r2SCAN+rVV10, for the best-conducting or the mean polarisation gives Na3C (P-3) (wavelength: 633, thickness: 10) a lowest plasmon energy for the most conductive or the average polarisation of 6.16 eV.

r2SCAN+rVV10 gives CsCu4Se3 (P4/mmm) a lowest of the three principal plasma energies of 1.00 eV, a solar absorptivity of a planar surface of 74 %, a −ε1/ε2 at 633 nm of 0.00 and a reflectivity R(λ = 633 nm) of 18 %.